1. wurtzite gallium nitride [P6₃mc], O–Mn complex (O_N–Mn_Ga), charge +1, spin 2, about Cs symmetry, nucleus: Ga with 4 N at 1.94 to 1.97 Å, 3.18 Å from the atom with the most spin, mean of 2 alike: DFT-HSE06 (remark: the isotropic part lacks core polarization) smallest-magnitude principal value of the ⁶⁹Ga hyperfine tensor 15.4 MHz, intermediate-magnitude principal value of the ⁶⁹Ga hyperfine tensor 15.7 MHz, principal value of A(⁶⁹Ga) with the greatest magnitude 19.2 MHz